First-principles data

Experiment gives Nb0.6Ir0.4 (alloy) a Debye temperature of 371 K. We ran PET-OMAD-S (machine-learned potential) on Ir₂Nb₃ (space group P4/mmm) and found that its elastic stiffness constant C44 is 56.37 GPa, its ν_VRH is 0.378, its longitudinal wave speed cL in a polycrystal is 4.671 km/s, its transverse sound velocity vt of the polycrystalline aggregate is 2.066 km/s and its Debye temperature from elastic constants is 275.1 K.
When Pd₈Zr₃La₃ (space group R3) is calculated with rVV10+SOC (remark: doubtful: it includes the strain energy of another functional's geometry), the formation energy is -0.68 eV/atom.